Computed values

- CdI2-type MgBr2: PBE+D3 static εr 6.4
- TaNbV2O10 (Amm2), ε_biax = +2% in the (001) plane: LDA+U electron effective mass m* 1.15 mₑ
- BaSrZrTiO6 (Pmm2), uniaxially strained by +0.75% along [001]: rigid-ion Morse (force field) (remark: doubtful) ΔE vs. the undeformed cell 0.628 meV per atom, tension-positive uniaxial stress 1.957 GPa
- TaNbO5 (Pm), uniaxially strained by +1% along [100]: PET-MAD-S 1.6 (machine-learned potential) atomic volume 13.8 Å3/atom
- WMoTe4, sheet, strained -0.8% along both in-plane axes: DFT-HSE06 theoretical band gap Eg 1.61 eV
- FePdAs2Se2 (P21), [100]–[010] shear strain: +1.5%: PET-OMAD-S (machine-learned potential) ΔE vs. the undeformed cell 0.812 meV per atom, shearing stress 1.018 GPa
- HfZrTaO6 (P-3m1), P-3m1 site ordering, fraction of unlike pairs = 33%: DFT-PBE atomic volume 10.8 Å3/atom
- SrCo2V2O8 (R-3): PBE+U maximum spin magnetic moment on a single atom 2.690 μ_B